Formula & Case & Functional & Remark & Minimum O–Al bond length [Å] & max. O-Al bond distance [Å] & Surface–adsorbate O–B bond length [Å] \\
\hline
clean amorphous Al2O3 & surface O atom (bonded to 2 Al, and to B of the adsorbate; 0.2 Å above the adsorbate-free surface's top heavy atom; one of 2 alike) beside reacted BCl3 (split into BCl2 (on Al and O) and Cl (on Al)), adsorbed at a surface density of 0.90 × 10¹⁴ per cm² & r2SCAN+rVV10 & one small patch, and a learned potential made the glass; other products may be lower & 1.80 & 1.91 & 1.47 \\